Simulation summary

1. vaterite calcium carbonate (Ama2 model): r2SCAN volumetric mass density 2.71 g/cm3, energy above the lowest-energy combination of other phases 46 meV per atom, energy of cohesion 6.03 eV atom⁻¹; vs measured: CaCO3 (R-3c): cohesive energy 2850 kJ/mol, or 5.908 eV per atom (standard enthalpy of atomization); CaCO3 (phase not stated): density 2700 kg/m³ (biological mineral)
2. Ge2OCl2 (space group C2/m, #12): r²SCAN+rVV10 volumetric mass density 3.24 g/cm3, energy of cohesion 3.77 eV atom⁻¹